| crystal | symmetry | case | method | remark | result |
|---|---|---|---|---|---|
| YN | P4/nmm, #129 | - | LDA (VWN) | doubtful: it includes the strain energy of another functional's geometry | E − E<sub>rocksalt</sub> 499.3 meV/atom |
| InGaSb<sub>2</sub> | P3m1, #156 | - | PET-OMat-S+D3(BJ) (machine-learned potential) | - | V/N 32.0 Å3/atom |
| ScLaBiAlO<sub>6</sub> | R3, #146 | - | SevenNet-l3i5 (machine-learned potential) | - | min. optical phonon freq. at Γ (imag. as negative) 90.14 cm⁻¹ |
| GaAl<sub>2</sub>N<sub>3</sub> | P3m1, #156 | - | PET-OMat-S (machine-learned potential) | - | V/N 11.0 Å3/atom |
| Pt3Hg | Pm-3m | - | GGA-PBEsol | without LO-TO splitting | top zone-centre optical mode 176 cm⁻¹ |
| Y<sub>2</sub>GeSiO<sub>7</sub> | Cm, #8 | under biaxial strain of +2% in the (001) plane | GGA-PBEsol | - | energy relative to the unstrained structure 5.842 meV/atom; average of the two in-plane principal stresses (tension taken as positive) 3.562 GPa |
| Ag<sub>2</sub>SeBr<sub>6</sub> | Fm-3m, #225 | - | PBE+D3(BJ) | - | E<sub>form</sub> -0.17 eV atom⁻¹ |
| NbV<sub>3</sub>O<sub>8</sub> | Cmmm, #65 | +2.25% [001]/[100] shear strain | GGA-PBE | - | magnetization M 0.33 Bohr magnetons per atom |
| Ba<sub>3</sub>Ti<sub>2</sub>SnO<sub>9</sub> | Pmm2, #25 | - | GGA-PBEsol | - | theoretical E<sub>gap</sub> 2.28 eV |
| W<sub>4</sub>S<sub>7</sub>Se | P3m1, #156 | P = 1 GPa | GFN1-xTB (tight binding) | - | theoretical minimum direct band gap 1.561 eV |
| Au<sub>4</sub>MgGe | P-6m2, #187 | - | SevenNet-l3i5 (machine-learned potential) | - | incompressibility 99 GPa |
| Mn3Si | Pm-3m | - | DFT-LDA | - | magnetization M 1.12 Bohr magnetons per atom |
| Ba<sub>2</sub>SrTi<sub>2</sub>SnO<sub>9</sub> | Cmmm, #65 | - | mBJ | doubtful | conduction-band effective mass 1.99 m_0 |
| AuInTe<sub>2</sub> | P3m1, #156 | - | MACE-MPA-0 (machine-learned potential) | - | V/N 36.0 Å3/atom |
| CdI2-type HfS<sub>2</sub> | - | - | r2SCAN+rVV10 | - | V/N 22.3 Å3/atom |
| Sc<sub>4</sub>Al<sub>3</sub>N<sub>7</sub> | R-3m, #166 | under biaxial strain of -2% in the (0001) plane | r²SCAN | - | m<sub>h</sub>* (harmonic average over directions) 0.493 m_0; energy relative to the unstrained structure 15.43 meV/atom; average of the two in-plane principal stresses (tension taken as positive) -12.33 GPa |